crystal & space group & case & method & remark & result \\
\hline
ordered Sn0.125Ge0.125Si0.75 & Pmm2 & at 4 GPa & HSE06 & without LO-TO splitting & ω_max(Γ) 518 cm^-1 \\
1T-hafnium(IV) sulfide & P-3m1 & at 4 GPa & optB88-vdW & - & minimum optical phonon frequency ω_min at the Γ point (imaginary modes negative) 161.3 cm^-1 \\
Ga2GeK2O6 & C2/m & at 9 GPa & HSE06 & without LO-TO splitting & ω_max(Γ) 660 cm^-1 \\
Sn2GePb5 & Cmm2 & - & PET-OMAD-S (machine-learned potential) & - & mean atomic volume 37 Å3/atom \\